Relaxed structures from a DFT study of an ordered alloy with C on 1 of 8 Al sites in AlN (P63mc); wurtzite structure, neutral Al7CN8 cell of symmetry Cm, in tension along [0001]

They can include metastable forms, forms that only their symmetry keeps from distorting, and reference structures, such as a clean host or a free molecule. Many lattices were held, and may come from another functional.

The crystal with its guest (Al7CN8, net moment 1 μB), relaxed in r2SCAN with its tensile strain held at 1% and its other strains free:
{"group": "Cm", "cell": {"a": 10.802, "b": 6.081, "c": 4.924, "beta": 92.65}, "sites": [["Al", "2a", 0.1665, 0, 0.009], ["Al", "2a", 0.3306, 0, 0.499], ["Al", "2a", 0.3378, 0.5, 0.478], ["Al", "4b", 0.0812, 0.259, 0.5049], ["Al", "4b", 0.4175, 0.2454, 0.9937], ["C", "2a", 0.1358, 0.5, 0.0338], ["N", "2a", 0.1605, 0, 0.3941], ["N", "2a", 0.1612, 0.5, 0.3336], ["N", "2a", 0.3267, 0, 0.8788], ["N", "2a", 0.3695, 0.5, 0.843], ["N", "4b", 0.0905, 0.2928, 0.9025], ["N", "4b", 0.4165, 0.2426, 0.3723]]}

The crystal with its guest (Al7CN8, net moment 1 μB), relaxed in r2SCAN with its tensile strain held at 2.5% and its other strains free:
{"group": "Cm", "cell": {"a": 10.768, "b": 6.064, "c": 4.997, "beta": 92.93}, "sites": [["Al", "2a", 0.1668, 0, 0.0115], ["Al", "2a", 0.3307, 0, 0.5008], ["Al", "2a", 0.3378, 0.5, 0.4783], ["Al", "4b", 0.081, 0.2587, 0.5063], ["Al", "4b", 0.4174, 0.2459, 0.9947], ["C", "2a", 0.1359, 0.5, 0.0354], ["N", "2a", 0.1605, 0, 0.393], ["N", "2a", 0.1605, 0.5, 0.3333], ["N", "2a", 0.3267, 0, 0.8771], ["N", "2a", 0.3708, 0.5, 0.8386], ["N", "4b", 0.0908, 0.2927, 0.9032], ["N", "4b", 0.416, 0.2427, 0.3698]]}

The crystal with its guest (Al7CN8, net moment 1 μB), relaxed in r2SCAN with its tensile strain held at 5% and its other strains free:
{"group": "Cm", "cell": {"a": 10.722, "b": 6.037, "c": 5.119, "beta": 93.44}, "sites": [["Al", "2a", 0.1675, 0, 0.0153], ["Al", "2a", 0.3309, 0, 0.5029], ["Al", "2a", 0.3378, 0.5, 0.4787], ["Al", "4b", 0.0807, 0.2582, 0.5075], ["Al", "4b", 0.4172, 0.2466, 0.996], ["C", "2a", 0.1362, 0.5, 0.0381], ["N", "2a", 0.1596, 0.5, 0.3331], ["N", "2a", 0.1605, 0, 0.3916], ["N", "2a", 0.3266, 0, 0.8741], ["N", "2a", 0.3727, 0.5, 0.8319], ["N", "4b", 0.0911, 0.2923, 0.9055], ["N", "4b", 0.4152, 0.243, 0.3661]]}

The crystal with its guest (Al7CN8, net moment 1 μB), relaxed in r2SCAN with its tensile strain held at 7.5% and its other strains free:
{"group": "Cm", "cell": {"a": 10.688, "b": 6.014, "c": 5.24, "beta": 94.03}, "sites": [["Al", "2a", 0.1682, 0, 0.018], ["Al", "2a", 0.3311, 0, 0.5047], ["Al", "2a", 0.3379, 0.5, 0.479], ["Al", "4b", 0.0805, 0.2577, 0.5069], ["Al", "4b", 0.4169, 0.2473, 0.9966], ["C", "2a", 0.1366, 0.5, 0.0406], ["N", "2a", 0.159, 0.5, 0.3333], ["N", "2a", 0.1607, 0, 0.3905], ["N", "2a", 0.3263, 0, 0.872], ["N", "2a", 0.3741, 0.5, 0.8262], ["N", "4b", 0.0913, 0.2919, 0.9093], ["N", "4b", 0.4143, 0.2433, 0.3631]]}

The crystal with its guest (Al7CN8, net moment 1 μB), relaxed in r2SCAN with its tensile strain held at 10% and its other strains free:
{"group": "Cm", "cell": {"a": 10.67, "b": 5.991, "c": 5.362, "beta": 94.53}, "sites": [["Al", "2a", 0.1688, 0, 0.0205], ["Al", "2a", 0.3316, 0, 0.5057], ["Al", "2a", 0.338, 0.5, 0.4788], ["Al", "4b", 0.0804, 0.2573, 0.5035], ["Al", "4b", 0.4164, 0.2481, 0.9961], ["C", "2a", 0.1372, 0.5, 0.044], ["N", "2a", 0.159, 0.5, 0.3346], ["N", "2a", 0.1611, 0, 0.3904], ["N", "2a", 0.3259, 0, 0.8703], ["N", "2a", 0.3748, 0.5, 0.8208], ["N", "4b", 0.0913, 0.2919, 0.9153], ["N", "4b", 0.4137, 0.2436, 0.3605]]}

The crystal with its guest (Al7CN8, net moment 1 μB), relaxed in r2SCAN with its tensile strain held at 13.75% and its other strains free:
{"group": "Cm", "cell": {"a": 10.664, "b": 5.975, "c": 5.545, "beta": 94.62}, "sites": [["Al", "2a", 0.1693, 0, 0.022], ["Al", "2a", 0.3321, 0, 0.507], ["Al", "2a", 0.3388, 0.5, 0.4821], ["Al", "4b", 0.0791, 0.2558, 0.4792], ["Al", "4b", 0.4154, 0.2489, 0.9932], ["C", "2a", 0.1376, 0.5, 0.0561], ["N", "2a", 0.1616, 0.5, 0.3389], ["N", "2a", 0.163, 0, 0.3882], ["N", "2a", 0.3251, 0, 0.8672], ["N", "2a", 0.3773, 0.5, 0.8145], ["N", "4b", 0.0917, 0.2927, 0.9412], ["N", "4b", 0.4114, 0.2441, 0.3564]]}

The crystal with its guest (Al7CN8, net moment 1 μB), relaxed in r2SCAN with its tensile strain held at 12.5% and its other strains free:
{"group": "Cm", "cell": {"a": 10.659, "b": 5.978, "c": 5.484, "beta": 94.79}, "sites": [["Al", "2a", 0.1692, 0, 0.0217], ["Al", "2a", 0.3319, 0, 0.5066], ["Al", "2a", 0.3384, 0.5, 0.4803], ["Al", "4b", 0.0798, 0.2564, 0.4916], ["Al", "4b", 0.4158, 0.2487, 0.9947], ["C", "2a", 0.1377, 0.5, 0.0505], ["N", "2a", 0.16, 0.5, 0.3371], ["N", "2a", 0.162, 0, 0.3893], ["N", "2a", 0.3254, 0, 0.8683], ["N", "2a", 0.3763, 0.5, 0.8162], ["N", "4b", 0.0915, 0.2922, 0.9288], ["N", "4b", 0.4124, 0.2439, 0.3579]]}

The crystal with its guest (Al7CN8, net moment 1 μB), relaxed in r2SCAN with its tensile strain held at 13.44% and its other strains free:
{"group": "Cm", "cell": {"a": 10.661, "b": 5.974, "c": 5.53, "beta": 94.77}, "sites": [["Al", "2a", 0.1692, 0, 0.0218], ["Al", "2a", 0.3321, 0, 0.5068], ["Al", "2a", 0.3388, 0.5, 0.4811], ["Al", "4b", 0.0795, 0.2563, 0.4844], ["Al", "4b", 0.4155, 0.2488, 0.9938], ["C", "2a", 0.1376, 0.5, 0.054], ["N", "2a", 0.161, 0.5, 0.3387], ["N", "2a", 0.1625, 0, 0.3884], ["N", "2a", 0.325, 0, 0.8675], ["N", "2a", 0.3768, 0.5, 0.8146], ["N", "4b", 0.0916, 0.2925, 0.9363], ["N", "4b", 0.4119, 0.244, 0.357]]}

The crystal with its guest (Al7CN8, net moment 1 μB), relaxed in r2SCAN with its tensile strain held at 12.84% and its other strains free:
{"group": "Cm", "cell": {"a": 10.66, "b": 5.976, "c": 5.501, "beta": 94.8}, "sites": [["Al", "2a", 0.1692, 0, 0.0216], ["Al", "2a", 0.3319, 0, 0.5067], ["Al", "2a", 0.3386, 0.5, 0.4803], ["Al", "4b", 0.0797, 0.2565, 0.4892], ["Al", "4b", 0.4157, 0.2487, 0.9945], ["C", "2a", 0.1376, 0.5, 0.0518], ["N", "2a", 0.1604, 0.5, 0.3378], ["N", "2a", 0.1621, 0, 0.3888], ["N", "2a", 0.3252, 0, 0.868], ["N", "2a", 0.3765, 0.5, 0.8154], ["N", "4b", 0.0916, 0.2923, 0.9314], ["N", "4b", 0.4123, 0.2439, 0.3577]]}

The crystal with its guest (Al7CN8, net moment 1 μB), relaxed in r2SCAN with its tensile strain held at 13.13% and its other strains free:
{"group": "Cm", "cell": {"a": 10.658, "b": 5.976, "c": 5.515, "beta": 94.79}, "sites": [["Al", "2a", 0.1692, 0, 0.0218], ["Al", "2a", 0.3321, 0, 0.5067], ["Al", "2a", 0.3386, 0.5, 0.4809], ["Al", "4b", 0.0796, 0.2562, 0.4871], ["Al", "4b", 0.4156, 0.2489, 0.9941], ["C", "2a", 0.1376, 0.5, 0.0527], ["N", "2a", 0.1606, 0.5, 0.3378], ["N", "2a", 0.1623, 0, 0.3889], ["N", "2a", 0.3252, 0, 0.8678], ["N", "2a", 0.3766, 0.5, 0.8154], ["N", "4b", 0.0916, 0.2923, 0.9335], ["N", "4b", 0.412, 0.244, 0.3573]]}

The crystal with its guest (Al7CN8, net moment 1 μB), relaxed in PBEsol with its tensile strain held at 1% and its other strains free:
{"group": "Cm", "cell": {"a": 10.794, "b": 6.104, "c": 4.932, "beta": 92.57}, "sites": [["Al", "2a", 0.1656, 0, 0.0082], ["Al", "2a", 0.3306, 0, 0.4987], ["Al", "2a", 0.3378, 0.5, 0.4767], ["Al", "4b", 0.0815, 0.2596, 0.5062], ["Al", "4b", 0.4178, 0.2448, 0.9934], ["C", "2a", 0.1338, 0.5, 0.0356], ["N", "2a", 0.1601, 0, 0.394], ["N", "2a", 0.1613, 0.5, 0.3297], ["N", "2a", 0.3266, 0, 0.8789], ["N", "2a", 0.3686, 0.5, 0.8438], ["N", "4b", 0.0919, 0.2952, 0.9033], ["N", "4b", 0.4166, 0.2425, 0.3722]]}

The crystal with its guest (Al7CN8, net moment 1 μB), relaxed in PBEsol with its tensile strain held at 2.5% and its other strains free:
{"group": "Cm", "cell": {"a": 10.756, "b": 6.085, "c": 5.006, "beta": 92.85}, "sites": [["Al", "2a", 0.166, 0, 0.0111], ["Al", "2a", 0.3307, 0, 0.5006], ["Al", "2a", 0.3378, 0.5, 0.4769], ["Al", "4b", 0.0813, 0.2593, 0.5078], ["Al", "4b", 0.4177, 0.2453, 0.9947], ["C", "2a", 0.1335, 0.5, 0.0374], ["N", "2a", 0.16, 0, 0.3929], ["N", "2a", 0.1606, 0.5, 0.329], ["N", "2a", 0.3265, 0, 0.877], ["N", "2a", 0.3704, 0.5, 0.8389], ["N", "4b", 0.0922, 0.295, 0.904], ["N", "4b", 0.4161, 0.2426, 0.3696]]}

The crystal with its guest (Al7CN8, net moment 1 μB), relaxed in PBEsol with its tensile strain held at 5% and its other strains free:
{"group": "Cm", "cell": {"a": 10.708, "b": 6.055, "c": 5.128, "beta": 93.39}, "sites": [["Al", "2a", 0.1667, 0, 0.0155], ["Al", "2a", 0.3308, 0, 0.5032], ["Al", "2a", 0.3378, 0.5, 0.4769], ["Al", "4b", 0.0807, 0.2589, 0.5095], ["Al", "4b", 0.4175, 0.2458, 0.9961], ["C", "2a", 0.1338, 0.5, 0.0403], ["N", "2a", 0.1596, 0.5, 0.3283], ["N", "2a", 0.1599, 0, 0.3918], ["N", "2a", 0.3263, 0, 0.8741], ["N", "2a", 0.3735, 0.5, 0.8313], ["N", "4b", 0.0926, 0.2948, 0.9064], ["N", "4b", 0.415, 0.2426, 0.3653]]}

The crystal with its guest (Al7CN8, net moment 1 μB), relaxed in PBEsol with its tensile strain held at 7.5% and its other strains free:
{"group": "Cm", "cell": {"a": 10.666, "b": 6.03, "c": 5.25, "beta": 93.94}, "sites": [["Al", "2a", 0.1672, 0, 0.0196], ["Al", "2a", 0.3311, 0, 0.5047], ["Al", "2a", 0.3379, 0.5, 0.4764], ["Al", "4b", 0.0803, 0.2586, 0.5095], ["Al", "4b", 0.417, 0.2466, 0.9965], ["C", "2a", 0.1346, 0.5, 0.0438], ["N", "2a", 0.1592, 0.5, 0.3285], ["N", "2a", 0.1598, 0, 0.3916], ["N", "2a", 0.3257, 0, 0.8712], ["N", "2a", 0.3759, 0.5, 0.8243], ["N", "4b", 0.0929, 0.2948, 0.9105], ["N", "4b", 0.4141, 0.2427, 0.3614]]}

The crystal with its guest (Al7CN8, net moment 1 μB), relaxed in PBEsol with its tensile strain held at 10% and its other strains free:
{"group": "Cm", "cell": {"a": 10.651, "b": 6.001, "c": 5.372, "beta": 94.41}, "sites": [["Al", "2a", 0.1682, 0, 0.0227], ["Al", "2a", 0.3319, 0, 0.5067], ["Al", "2a", 0.3382, 0.5, 0.4759], ["Al", "4b", 0.0804, 0.2588, 0.5056], ["Al", "4b", 0.4164, 0.2478, 0.9965], ["C", "2a", 0.1337, 0.5, 0.0478], ["N", "2a", 0.1598, 0.5, 0.3264], ["N", "2a", 0.1606, 0, 0.3915], ["N", "2a", 0.3255, 0, 0.8698], ["N", "2a", 0.3756, 0.5, 0.8186], ["N", "4b", 0.0928, 0.2942, 0.9176], ["N", "4b", 0.4136, 0.243, 0.3585]]}

The crystal with its guest (Al7CN8, net moment 0.9 μB), relaxed in PBEsol with its tensile strain held at 12.5% and its other strains free:
{"group": "Cm", "cell": {"a": 10.645, "b": 5.975, "c": 5.494, "beta": 94.28}, "sites": [["Al", "2a", 0.1694, 0, 0.0286], ["Al", "2a", 0.3334, 0, 0.5086], ["Al", "2a", 0.3398, 0.5, 0.4764], ["Al", "4b", 0.0804, 0.2612, 0.4935], ["Al", "4b", 0.415, 0.2492, 0.995], ["C", "2a", 0.1296, 0.5, 0.0552], ["N", "2a", 0.1624, 0, 0.3936], ["N", "2a", 0.1636, 0.5, 0.3186], ["N", "2a", 0.325, 0, 0.869], ["N", "2a", 0.374, 0.5, 0.8139], ["N", "4b", 0.0929, 0.2944, 0.9333], ["N", "4b", 0.4131, 0.2435, 0.3543]]}

The crystal with its guest (Al7CN8, net moment 0.9 μB), relaxed in PBEsol with its tensile strain held at 15% and its other strains free:
{"group": "Cm", "cell": {"a": 10.638, "b": 5.964, "c": 5.616, "beta": 92.51}, "sites": [["Al", "2a", 0.1721, 0, 0.0385], ["Al", "2a", 0.3327, 0, 0.5071], ["Al", "2a", 0.3393, 0.5, 0.4767], ["Al", "4b", 0.0744, 0.2601, 0.4671], ["Al", "4b", 0.4158, 0.2487, 0.9874], ["C", "2a", 0.1289, 0.5, 0.0751], ["N", "2a", 0.1627, 0, 0.396], ["N", "2a", 0.1668, 0.5, 0.325], ["N", "2a", 0.3251, 0, 0.8648], ["N", "2a", 0.3835, 0.5, 0.8042], ["N", "4b", 0.096, 0.2965, 0.9679], ["N", "4b", 0.4081, 0.2446, 0.3419]]}

The crystal with its guest (Al7CN8, net moment 1 μB), relaxed in PBEsol with its tensile strain held at 8.75% and its other strains free:
{"group": "Cm", "cell": {"a": 10.657, "b": 6.015, "c": 5.311, "beta": 94.19}, "sites": [["Al", "2a", 0.1678, 0, 0.021], ["Al", "2a", 0.3314, 0, 0.5057], ["Al", "2a", 0.338, 0.5, 0.4762], ["Al", "4b", 0.0804, 0.2586, 0.5079], ["Al", "4b", 0.4167, 0.2472, 0.9968], ["C", "2a", 0.1341, 0.5, 0.0457], ["N", "2a", 0.1594, 0.5, 0.3274], ["N", "2a", 0.1602, 0, 0.3911], ["N", "2a", 0.3257, 0, 0.8704], ["N", "2a", 0.3758, 0.5, 0.8214], ["N", "4b", 0.0928, 0.2944, 0.9137], ["N", "4b", 0.4138, 0.2429, 0.3601]]}

The crystal with its guest (Al7CN8, net moment 1 μB), relaxed in PBEsol with its tensile strain held at 11.82% and its other strains free:
{"group": "Cm", "cell": {"a": 10.641, "b": 5.984, "c": 5.461, "beta": 94.45}, "sites": [["Al", "2a", 0.169, 0, 0.0264], ["Al", "2a", 0.3326, 0, 0.5081], ["Al", "2a", 0.339, 0.5, 0.476], ["Al", "4b", 0.0801, 0.2598, 0.498], ["Al", "4b", 0.4157, 0.2488, 0.9959], ["C", "2a", 0.1318, 0.5, 0.0526], ["N", "2a", 0.1615, 0, 0.3928], ["N", "2a", 0.1617, 0.5, 0.3229], ["N", "2a", 0.3253, 0, 0.8691], ["N", "2a", 0.3755, 0.5, 0.8148], ["N", "4b", 0.093, 0.2943, 0.927], ["N", "4b", 0.4129, 0.2432, 0.3557]]}

The crystal with its guest (Al7CN8, net moment 1 μB), relaxed in PBEsol with its tensile strain held at 11.15% and its other strains free:
{"group": "Cm", "cell": {"a": 10.643, "b": 5.991, "c": 5.428, "beta": 94.52}, "sites": [["Al", "2a", 0.1687, 0, 0.0246], ["Al", "2a", 0.3323, 0, 0.5074], ["Al", "2a", 0.3386, 0.5, 0.476], ["Al", "4b", 0.0803, 0.2591, 0.502], ["Al", "4b", 0.416, 0.2484, 0.9961], ["C", "2a", 0.1329, 0.5, 0.0505], ["N", "2a", 0.1606, 0.5, 0.3249], ["N", "2a", 0.1611, 0, 0.3919], ["N", "2a", 0.3254, 0, 0.8692], ["N", "2a", 0.3755, 0.5, 0.8162], ["N", "4b", 0.0929, 0.2941, 0.9227], ["N", "4b", 0.4132, 0.2432, 0.3569]]}

The crystal with its guest (Al7CN8, net moment 1 μB), relaxed in RPBE with its tensile strain held at 1% and its other strains free:
{"group": "Cm", "cell": {"a": 10.946, "b": 6.164, "c": 4.991, "beta": 92.71}, "sites": [["Al", "2a", 0.1658, 0, 0.0093], ["Al", "2a", 0.3301, 0, 0.499], ["Al", "2a", 0.3384, 0.5, 0.4779], ["Al", "4b", 0.0806, 0.2593, 0.5054], ["Al", "4b", 0.4177, 0.2448, 0.9935], ["C", "2a", 0.1358, 0.5, 0.0346], ["N", "2a", 0.1599, 0, 0.3943], ["N", "2a", 0.1607, 0.5, 0.3318], ["N", "2a", 0.3262, 0, 0.8787], ["N", "2a", 0.3723, 0.5, 0.8418], ["N", "4b", 0.091, 0.2951, 0.9039], ["N", "4b", 0.416, 0.2423, 0.3716]]}

The crystal with its guest (Al7CN8, net moment 1 μB), relaxed in RPBE with its tensile strain held at 2.5% and its other strains free:
{"group": "Cm", "cell": {"a": 10.913, "b": 6.146, "c": 5.066, "beta": 92.97}, "sites": [["Al", "2a", 0.1662, 0, 0.0118], ["Al", "2a", 0.3303, 0, 0.5006], ["Al", "2a", 0.3385, 0.5, 0.4782], ["Al", "4b", 0.0804, 0.259, 0.5067], ["Al", "4b", 0.4176, 0.2453, 0.9945], ["C", "2a", 0.1357, 0.5, 0.0365], ["N", "2a", 0.16, 0, 0.3933], ["N", "2a", 0.1601, 0.5, 0.3313], ["N", "2a", 0.3262, 0, 0.8768], ["N", "2a", 0.3735, 0.5, 0.8374], ["N", "4b", 0.0913, 0.2949, 0.9048], ["N", "4b", 0.4155, 0.2425, 0.3691]]}

The crystal with its guest (Al7CN8, net moment 1 μB), relaxed in RPBE with its tensile strain held at 5% and its other strains free:
{"group": "Cm", "cell": {"a": 10.871, "b": 6.116, "c": 5.189, "beta": 93.47}, "sites": [["Al", "2a", 0.1669, 0, 0.0155], ["Al", "2a", 0.3305, 0, 0.503], ["Al", "2a", 0.3385, 0.5, 0.4785], ["Al", "4b", 0.08, 0.2585, 0.5073], ["Al", "4b", 0.4174, 0.246, 0.9956], ["C", "2a", 0.1359, 0.5, 0.0393], ["N", "2a", 0.1593, 0.5, 0.3309], ["N", "2a", 0.1601, 0, 0.3921], ["N", "2a", 0.326, 0, 0.8743], ["N", "2a", 0.3755, 0.5, 0.8307], ["N", "4b", 0.0916, 0.2945, 0.9075], ["N", "4b", 0.4146, 0.2427, 0.3653]]}

The crystal with its guest (Al7CN8, net moment 1 μB), relaxed in RPBE with its tensile strain held at 7.5% and its other strains free:
{"group": "Cm", "cell": {"a": 10.84, "b": 6.09, "c": 5.313, "beta": 93.94}, "sites": [["Al", "2a", 0.1674, 0, 0.019], ["Al", "2a", 0.3308, 0, 0.5047], ["Al", "2a", 0.3387, 0.5, 0.4783], ["Al", "4b", 0.0798, 0.2582, 0.5058], ["Al", "4b", 0.417, 0.2469, 0.9959], ["C", "2a", 0.136, 0.5, 0.0427], ["N", "2a", 0.1592, 0.5, 0.331], ["N", "2a", 0.1604, 0, 0.3919], ["N", "2a", 0.3257, 0, 0.8723], ["N", "2a", 0.3767, 0.5, 0.8246], ["N", "4b", 0.0918, 0.2942, 0.9121], ["N", "4b", 0.4139, 0.243, 0.362]]}

The crystal with its guest (Al7CN8, net moment 1 μB), relaxed in RPBE with its tensile strain held at 10% and its other strains free:
{"group": "Cm", "cell": {"a": 10.824, "b": 6.067, "c": 5.436, "beta": 94.3}, "sites": [["Al", "2a", 0.1682, 0, 0.0212], ["Al", "2a", 0.3314, 0, 0.5058], ["Al", "2a", 0.339, 0.5, 0.4789], ["Al", "4b", 0.0797, 0.258, 0.4995], ["Al", "4b", 0.4164, 0.2478, 0.9953], ["C", "2a", 0.1356, 0.5, 0.0474], ["N", "2a", 0.1599, 0.5, 0.3307], ["N", "2a", 0.1612, 0, 0.3913], ["N", "2a", 0.3255, 0, 0.8703], ["N", "2a", 0.3768, 0.5, 0.8197], ["N", "4b", 0.0918, 0.294, 0.9212], ["N", "4b", 0.4133, 0.2435, 0.3593]]}

The crystal with its guest (Al7CN8, net moment 0.9 μB), relaxed in RPBE with its tensile strain held at 12.5% and its other strains free:
{"group": "Cm", "cell": {"a": 10.834, "b": 6.043, "c": 5.56, "beta": 93.3}, "sites": [["Al", "2a", 0.17, 0, 0.0294], ["Al", "2a", 0.3325, 0, 0.5072], ["Al", "2a", 0.3408, 0.5, 0.4798], ["Al", "4b", 0.0778, 0.2604, 0.4757], ["Al", "4b", 0.4154, 0.2485, 0.9913], ["C", "2a", 0.1299, 0.5, 0.0629], ["N", "2a", 0.1631, 0, 0.3941], ["N", "2a", 0.1658, 0.5, 0.3234], ["N", "2a", 0.3251, 0, 0.8685], ["N", "2a", 0.378, 0.5, 0.8138], ["N", "4b", 0.0929, 0.2956, 0.9498], ["N", "4b", 0.4113, 0.2442, 0.3516]]}

The crystal with its guest (Al7CN8, net moment 1 μB), relaxed in RPBE with its tensile strain held at 8.75% and its other strains free:
{"group": "Cm", "cell": {"a": 10.831, "b": 6.078, "c": 5.374, "beta": 94.14}, "sites": [["Al", "2a", 0.1679, 0, 0.02], ["Al", "2a", 0.3311, 0, 0.5053], ["Al", "2a", 0.3388, 0.5, 0.4787], ["Al", "4b", 0.0797, 0.258, 0.503], ["Al", "4b", 0.4167, 0.2473, 0.9958], ["C", "2a", 0.1358, 0.5, 0.0449], ["N", "2a", 0.1594, 0.5, 0.3307], ["N", "2a", 0.1608, 0, 0.3914], ["N", "2a", 0.3256, 0, 0.8711], ["N", "2a", 0.3769, 0.5, 0.8222], ["N", "4b", 0.0918, 0.294, 0.9163], ["N", "4b", 0.4136, 0.2432, 0.3607]]}

The crystal with its guest (Al7CN8, net moment 1 μB), relaxed in RPBE with its tensile strain held at 11.87% and its other strains free:
{"group": "Cm", "cell": {"a": 10.824, "b": 6.054, "c": 5.529, "beta": 94.17}, "sites": [["Al", "2a", 0.169, 0, 0.0237], ["Al", "2a", 0.3321, 0, 0.5064], ["Al", "2a", 0.3399, 0.5, 0.4803], ["Al", "4b", 0.079, 0.2581, 0.4873], ["Al", "4b", 0.4158, 0.2482, 0.9934], ["C", "2a", 0.1335, 0.5, 0.0554], ["N", "2a", 0.162, 0.5, 0.3293], ["N", "2a", 0.1623, 0, 0.3917], ["N", "2a", 0.3252, 0, 0.8686], ["N", "2a", 0.3774, 0.5, 0.8165], ["N", "4b", 0.0922, 0.2943, 0.9355], ["N", "4b", 0.4122, 0.2439, 0.356]]}

The crystal with its guest (Al7CN8, net moment 1 μB), relaxed in RPBE with its tensile strain held at 11.56% and its other strains free:
{"group": "Cm", "cell": {"a": 10.823, "b": 6.055, "c": 5.513, "beta": 94.26}, "sites": [["Al", "2a", 0.1687, 0, 0.0229], ["Al", "2a", 0.3319, 0, 0.5067], ["Al", "2a", 0.3396, 0.5, 0.4794], ["Al", "4b", 0.0792, 0.2581, 0.4905], ["Al", "4b", 0.416, 0.2484, 0.994], ["C", "2a", 0.1344, 0.5, 0.0533], ["N", "2a", 0.1614, 0.5, 0.3299], ["N", "2a", 0.162, 0, 0.3915], ["N", "2a", 0.3253, 0, 0.8694], ["N", "2a", 0.3773, 0.5, 0.8164], ["N", "4b", 0.092, 0.2942, 0.9319], ["N", "4b", 0.4125, 0.2437, 0.3569]]}

The crystal with its guest (Al7CN8, net moment 1 μB), relaxed in RPBE with its tensile strain held at 10.8% and its other strains free:
{"group": "Cm", "cell": {"a": 10.822, "b": 6.062, "c": 5.476, "beta": 94.33}, "sites": [["Al", "2a", 0.1685, 0, 0.022], ["Al", "2a", 0.3316, 0, 0.5061], ["Al", "2a", 0.3392, 0.5, 0.4792], ["Al", "4b", 0.0794, 0.2579, 0.4956], ["Al", "4b", 0.4163, 0.248, 0.9947], ["C", "2a", 0.1352, 0.5, 0.0502], ["N", "2a", 0.1604, 0.5, 0.3306], ["N", "2a", 0.1615, 0, 0.3914], ["N", "2a", 0.3254, 0, 0.8697], ["N", "2a", 0.3773, 0.5, 0.8181], ["N", "4b", 0.092, 0.294, 0.926], ["N", "4b", 0.4128, 0.2436, 0.3581]]}

The crystal with its guest (Al7CN8, net moment 1 μB), relaxed in RPBE with its tensile strain held at 11.25% and its other strains free:
{"group": "Cm", "cell": {"a": 10.823, "b": 6.057, "c": 5.498, "beta": 94.33}, "sites": [["Al", "2a", 0.1687, 0, 0.0224], ["Al", "2a", 0.3318, 0, 0.5063], ["Al", "2a", 0.3394, 0.5, 0.4793], ["Al", "4b", 0.0793, 0.258, 0.4931], ["Al", "4b", 0.4161, 0.2482, 0.9944], ["C", "2a", 0.1348, 0.5, 0.0517], ["N", "2a", 0.1609, 0.5, 0.3303], ["N", "2a", 0.1618, 0, 0.3914], ["N", "2a", 0.3253, 0, 0.8695], ["N", "2a", 0.3772, 0.5, 0.8173], ["N", "4b", 0.092, 0.2941, 0.929], ["N", "4b", 0.4126, 0.2436, 0.3575]]}
